DFT results

- monoclinic ZnGaInO4 [P2/m], N_O defect, Ga and Zn ordered in rows, charge 0, spin 1/2, on the O site with 2 Ga and 2 Zn at a mean 2.03 Å, about Cs symmetry, nucleus: O with 2 Ga at 1.88 to 2.20 Å and 2 Zn at 1.97 to 1.98 Å, 2.77 Å from the atom with the most spin, mean of 2 alike: HSE06 smallest-magnitude principal value of the ¹⁷O hyperfine tensor -9.02 MHz, ¹⁷O HFC principal value Aii (second largest in magnitude) -9.19 MHz, ¹⁷O HFC principal value Aii (greatest in magnitude) -27.1 MHz, A_iso^core(¹⁷O) 4.62 MHz
- ZnO, Mg_Zn–V_Zn center, charge 0, spin 1, about C1 symmetry, nucleus: O with 3 Zn at 2.01 Å, with the most spin: HSE06 smallest-magnitude principal value of the ¹⁷O hyperfine tensor 34.8 MHz, ¹⁷O HFC principal value Aii (second largest in magnitude) 35.0 MHz, ¹⁷O HFC principal value Aii (greatest in magnitude) -152 MHz, A_iso^core(¹⁷O) 53.8 MHz
- rutile SnO2 [P42/mnm], Fe on Sn's site, charge +1, spin 3/2, about D2h symmetry, nucleus: O with 1 Fe at 1.93 Å and 2 Sn at 2.12 Å, 1.93 Å from the atom with the most spin, mean of 2 alike: HSE06 (remark: the ground state is unsure) smallest-magnitude principal value of the ¹⁷O hyperfine tensor 6.38 MHz, ¹⁷O HFC principal value Aii (second largest in magnitude) -8.56 MHz, ¹⁷O HFC principal value Aii (greatest in magnitude) -14.7 MHz, A_iso^core(¹⁷O) -2.27 MHz
- monoclinic HfO2, Fe_Hf defect, charge -2, spin 2, about C1 symmetry, nucleus: O with 3 Hf at 2.08 to 2.19 Å and 1 Fe at 2.31 Å, 2.31 Å from the atom with the most spin: HSE06 smallest-magnitude principal value of the ¹⁷O hyperfine tensor -4.69 MHz, ¹⁷O HFC principal value Aii (second largest in magnitude) -5.05 MHz, ¹⁷O HFC principal value Aii (greatest in magnitude) -9.93 MHz, A_iso^core(¹⁷O) 0.78 MHz